1. Ti2Pd2LiAg (Amm2): r²SCAN+D3(BJ)-ATM electronic DOS in a window of about ±0.2 eV centered on the Fermi energy 0.535 states/eV per atom
2. TaW3 (#223): revTPSS atomic volume 16.6 A^3/atom
3. In2NaKBr4 (#10): r2SCAN meta-GGA orientationally averaged effective hole mass (harmonic average) 0.997 mₑ, maximum zone-centre vibrational frequency of the computational cell 143.3 cm-1
4. CuSn2 (C2/m), on the lattice of AgSn2: DFT (PBEsol) electronic DOS in a window of about ±0.2 eV centered on the Fermi energy 0.415 states/eV per atom, isotropically averaged Drude plasma energy 7.335 eV, direction-averaged resistivity scaling figure of merit (ρ_0λ) 9.927 10⁻¹⁶ Ω m²